GaTlSSe (#186), ε_biax = +2.4% in the (0001) plane; HSE06+D3(BJ); calculated smallest direct gap 0.561 eV; E(ε) − E(0) 11.12 meV/atom; ⟨σ∥⟩ (tension positive) 2.631 GPa
indium gallium aluminum phosphide (In3GaAlP5) (#160); r²SCAN+rVV10; calculated smallest direct gap 1.143 eV
Sc3Se2SF3 (#155); hybrid DFT (HSE06); calculated smallest direct gap 1.969 eV
yttrium aluminum arsenide (Y3AlAs4) (#160); DFT-PBEsol; calculated smallest direct gap 1.312 eV
scandium indium aluminum nitride (ScIn3AlN5) (#160), under uniaxial strain of +3% in the [1-100] direction, other dimensions fixed; hybrid DFT (HSE06); calculated smallest direct gap 1.345 eV; E(ε) − E(0) 9.703 meV/atom; applied uniaxial stress (σ > 0 for tension) 7.133 GPa
rubidium lithium arsenide (RbLi2As) (#166); sX-LDA; calculated smallest direct gap 0.657 eV
calcium indium gallium telluride (Ca2In3GaTe8) (#6); DD-r²SCANH; calculated smallest direct gap 1.896 eV
CsSbS2 (R-3m); hybrid DFT (HSE06); calculated smallest direct gap 1.922 eV